Q: What does GFN1-xTB (tight binding) give for TaNb3Se6 (space group Pm)?
A: The average volume per atom is 18.2 Å³/atom.

Task: estimate the rev-vdW-DF2 result for FeSbTe4 (space group P2/m).
Answer: average volume per atom 26.6 Å³/atom